compound	system	functional	remark	result
Al2O3 on Al0.25Ga0.75N(0001)	Al atom (bonded to 4 O at 1.71 to 1.81 Å; 2.5 Å from the defect's centre; 4.2 Å into the amorphous Al2O3 from the interface at the N face (000-1) of Al0.25Ga0.75N) at an O vacancy (charge +1; spin moment 1 μB; 3.2 Å into the amorphous Al2O3 from the interface at the N face (000-1) of Al0.25Ga0.75N) in a stack	PBEsol ΔSCF on HSE06 geometries	atoms' shifts narrowly missed their lab check; one small model of the interface; the glass has partly ordered; the frozen core made Al's shifts 12% off in test molecules; includes this model's interface dipole	initial-state part of the Al 2p shift (relative to the mean line inside the Al0.25Ga0.75N without the defect) 1.01 eV; final-state (screening) part of the Al 2p shift (relative to the mean line inside the Al0.25Ga0.75N without the defect) 0.52 eV
bilayer of a-HfO2 on top of a-Al2O3	Al atom (bonded to 3 O at 1.81 to 1.86 Å and 1 Hf at 2.99 Å; 1.6 Å from the defect's centre; 0.2 Å into the amorphous HfO2 from the interface) at an O vacancy (charge -1; spin moment 1 μB; 1.7 Å into the amorphous HfO2 from the interface) in a stack	PBEsol ΔSCF on HSE06 geometries	atoms' shifts narrowly missed their lab check; one small model of the interface; includes a wider rearrangement of the stack; the frozen core made Al's shifts 12% off in test molecules; the band offset between the layers probably has the wrong sign	initial-state part of the Al 2p shift (relative to the mean line inside the amorphous Al2O3 without the defect) -0.19 eV; final-state (screening) part of the Al 2p shift (relative to the mean line inside the amorphous Al2O3 without the defect) -0.97 eV
bilayer of a-ZrO2 on top of a-Al2O3	Al atom (bonded to 5 O at 1.82 to 1.97 Å; 1.6 Å from the defect's centre; 0.1 Å into the amorphous ZrO2 from the interface) at an O vacancy (charge +1; spin moment 1 μB; 1.7 Å into the amorphous ZrO2 from the interface) in a stack	PBEsol ΔSCF on HSE06 geometries	atoms' shifts narrowly missed their lab check; one small model of the interface; includes a wider rearrangement of the stack; the carrier is trapped on other atoms nearby; the frozen core made Al's shifts 12% off in test molecules	initial-state part of the Al 2p shift (relative to the same atom without the defect) -0.08 eV; final-state (screening) part of the Al 2p shift (relative to the same atom without the defect) -0.03 eV